r2SCAN run on Ta4Rh2N in Fd-3m, no. 227 finished: N(E_F) with SOC = 0.84 per eV per atom, cohesive energy including spin-orbit coupling = 7.21 eV atom⁻¹
r2SCAN run on W4Mo5 in I4/mmm, no. 139 finished: N(E_F) with SOC = 0.44 per eV per atom
r2SCAN run on Th3Ir2Ge4 in C2/m finished: N(E_F) with SOC = 0.32 per eV per atom
r2SCAN+rVV10 run on Re2BrCl8 in C2/m, no. 12 finished: N(E_F) with SOC = 0.44 per eV per atom
r2SCAN run on ThFe4P2 in Pnnm, no. 58 finished: N(E_F) with SOC = 0.49 per eV per atom
r2SCAN+rVV10 run on InTe in P6_3/mmc, no. 194 finished: N(E_F) with SOC = 0.31 per eV per atom
r2SCAN run on W2Mn3Co in R-3m, no. 166 finished: N(E_F) with SOC = 0.80 per eV per atom, cohesive energy including spin-orbit coupling = 4.82 eV atom⁻¹
r2SCAN run on HfTaSi2As2 in P4mm, no. 99 finished: N(E_F) with SOC = 0.23 per eV per atom
r2SCAN run on CaLaMg4Ir2 in Amm2, no. 38 finished: N(E_F) with SOC = 0.50 per eV per atom, cohesive energy including spin-orbit coupling = 3.61 eV atom⁻¹
r2SCAN run on La2RuRh3Sb4 in P-4m2, no. 115 finished: N(E_F) with SOC = 0.59 per eV per atom
r2SCAN+rVV10 run on Ni2IrTe6 in C2/m finished: N(E_F) with SOC = 0.35 per eV per atom
r2SCAN run on In8Sn3 in C2/m finished: N(E_F) with SOC = 0.44 per eV per atom
r2SCAN run on NbPdAuZn in P4mm, no. 99 finished: N(E_F) with SOC = 0.48 per eV per atom
r2SCAN run on Ti6IrSn in Amm2, no. 38 finished: N(E_F) with SOC = 0.84 per eV per atom
r2SCAN run on FeIr3Al2 in P4/mmm, no. 123 finished: N(E_F) with SOC = 0.23 per eV per atom, cohesive energy including spin-orbit coupling = 5.89 eV atom⁻¹
r2SCAN+rVV10 run on Ba2AuS3 in Immm, no. 71 finished: N(E_F) with SOC = 0.07 per eV per atom
r2SCAN run on Ca2Y3Sn4 in P2_1/c, no. 14 finished: N(E_F) with SOC = 0.30 per eV per atom
r2SCAN run on ScPd5Sn in P4/mmm, no. 123 finished: N(E_F) with SOC = 0.22 per eV per atom
r2SCAN+rVV10 run on La8NTe3S3 in R-3m, no. 166 finished: N(E_F) with SOC = 0.33 per eV per atom
r2SCAN run on Ba2Au6Ga in P-3m1, no. 164 finished: N(E_F) with SOC = 0.35 per eV per atom
r2SCAN run on SrAu5Al3 in Cmcm, no. 63 finished: N(E_F) with SOC = 0.34 per eV per atom
r2SCAN run on YbGaGe in P6_3/mmc, no. 194 finished: N(E_F) with SOC = 1.04 per eV per atom
r2SCAN run on Mg2Pd2Sn in Immm finished: N(E_F) with SOC = 0.37 per eV per atom
r2SCAN run on CaAu8Sb3 in P1, no. 1 finished: N(E_F) with SOC = 0.37 per eV per atom
r2SCAN run on YPtZn11 in C2/m, no. 12 finished: N(E_F) with SOC = 0.32 per eV per atom, cohesive energy including spin-orbit coupling = 2.27 eV atom⁻¹
r2SCAN run on ordered Sc2Ge0.75Si0.25Te in R-3m, no. 166 finished: N(E_F) with SOC = 0.14 per eV per atom
r2SCAN+rVV10 run on Ba2RhPt3Bi4 in P-4m2, no. 115 finished: N(E_F) with SOC = 0.57 per eV per atom
r2SCAN run on Ca2PtAuAl4 in Amm2, no. 38 finished: N(E_F) with SOC = 0.38 per eV per atom
r2SCAN run on RhSb2 in Pnnm, no. 58 finished: N(E_F) with SOC = 0.23 per eV per atom
r2SCAN run on VRhIr in Cmcm finished: N(E_F) with SOC = 0.99 per eV per atom, cohesive energy including spin-orbit coupling = 5.86 eV atom⁻¹
r2SCAN run on ScTaCo2 in P4/mmm, no. 123 finished: N(E_F) with SOC = 0.52 per eV per atom, cohesive energy including spin-orbit coupling = 5.48 eV atom⁻¹
r2SCAN run on Mg8Ir2Cu in C2/m, no. 12 finished: N(E_F) with SOC = 0.35 per eV per atom, cohesive energy including spin-orbit coupling = 2.97 eV atom⁻¹